Computed values

When LiNiCo$_{2}$F$_{8}$ (Cmmm, no. 65) is calculated with r²SCAN+U, the permittivity at 633 nm (ε1) is 2.4 and the permittivity at 633 nm (ε2) is 0.43.
We ran r²SCAN on La$_{2}$PdCu$_{4}$Ga$_{3}$ (P$\bar{4}$m2, no. 115) and found that its permittivity at 633 nm (ε1) is -8.8 and its permittivity at 633 nm (ε2) is 15.
We ran r²SCAN on CoTe (P6$_{3}$/mmc, no. 194) and found that its permittivity at 633 nm (ε1) is 2.4 and its permittivity at 633 nm (ε2) is 18.
We ran r²SCAN on V$_{2}$InC (R$\bar{3}$m, no. 166) and found that its permittivity at 633 nm (ε1) is 7.0 and its permittivity at 633 nm (ε2) is 24.
We ran r²SCAN on ordered Ta$_{1.5}$Nb$_{0.5}$Mn (P4/mmm, no. 123) and found that its permittivity at 633 nm (ε1) is 2.9 and its permittivity at 633 nm (ε2) is 28.
When La2Ni4As3P (P-4m2) is calculated with r²SCAN, the permittivity at 633 nm (ε1) is 1.7 and the permittivity at 633 nm (ε2) is 15.
We ran r²SCAN on DyHg (Pm$\bar{3}$m, no. 221) and found that its permittivity at 633 nm (ε1) is 2.0 and its permittivity at 633 nm (ε2) is 16.
We ran r²SCAN on Ca4RhCu (C2/c) and found that its permittivity at 633 nm (ε1) is -7.1 and its permittivity at 633 nm (ε2) is 9.6.
When CsCl-type YTl is calculated with r²SCAN, the permittivity at 633 nm (ε1) is -5.1 and the permittivity at 633 nm (ε2) is 26.
When TiNb$_{2}$Ir$_{5}$ (Pbam, no. 55) is calculated with r²SCAN, the permittivity at 633 nm (ε1) is 11 and the permittivity at 633 nm (ε2) is 32.
We ran r²SCAN on NbCuZnAl (Pmmm) and found that its permittivity at 633 nm (ε1) is 6.7 and its permittivity at 633 nm (ε2) is 12.
We ran r²SCAN on TaVW14 (Cmmm) and found that its permittivity at 633 nm (ε1) is 0.23 and its permittivity at 633 nm (ε2) is 25.
We ran r²SCAN on CaMgAgGe$_{2}$ (I$\bar{4}$m2, no. 119) and found that its permittivity at 633 nm (ε1) is 3.4 and its permittivity at 633 nm (ε2) is 19.
We ran r²SCAN on Sr$_{3}$Pd$_{7}$In$_{2}$ (R$\bar{3}$m, no. 166) and found that its permittivity at 633 nm (ε1) is -3.4 and its permittivity at 633 nm (ε2) is 19.
We ran r²SCAN+U on CrSnO$_{4}$ (I$\bar{4}$m2, no. 119) and found that its permittivity at 633 nm (ε1) is 2.7 and its permittivity at 633 nm (ε2) is 1.1.
When HfPd5Pt6 (P2/m) is calculated with r²SCAN, the permittivity at 633 nm (ε1) is -14 and the permittivity at 633 nm (ε2) is 23.
We ran r²SCAN on Sr$_{2}$Cu$_{2}$Sn (C2/c, no. 15) and found that its permittivity at 633 nm (ε1) is -5.4 and its permittivity at 633 nm (ε2) is 16.
When PaRu3H (Pm-3m) is calculated with r²SCAN, the permittivity at 633 nm (ε1) is -2.8 and the permittivity at 633 nm (ε2) is 21.
When Zr$_{8}$C$_{4}$ON$_{3}$ (R$\bar{3}$m, no. 166) is calculated with r²SCAN, the permittivity at 633 nm (ε1) is -5.4 and the permittivity at 633 nm (ε2) is 4.5.
When Ba$_{2}$ScHfS$_{6}$ (Fm$\bar{3}$m, no. 225) is calculated with r²SCAN+rVV10, the permittivity at 633 nm (ε1) is 7.8 and the permittivity at 633 nm (ε2) is 0.98.
We ran r²SCAN on ScHfNi$_{2}$Al$_{4}$ (Amm2, no. 38) and found that its permittivity at 633 nm (ε1) is -1.5 and its permittivity at 633 nm (ε2) is 21.
When MgAl$_{8}$ (I4/mmm, no. 139) is calculated with r²SCAN, the permittivity at 633 nm (ε1) is -54 and the permittivity at 633 nm (ε2) is 33.
We ran r²SCAN on Ba$_{2}$Au$_{3}$In (Fmmm, no. 69) and found that its permittivity at 633 nm (ε1) is -6.7 and its permittivity at 633 nm (ε2) is 12.
We ran r²SCAN on CaCu$_{3}$Si$_{2}$ (C2/m, no. 12) and found that its permittivity at 633 nm (ε1) is -7.1 and its permittivity at 633 nm (ε2) is 11.